Co2Pd2Ni (I4mm), (110) surface, 5.5 Å film by EAM (force field) -> surface formation energy 1.77 J/m²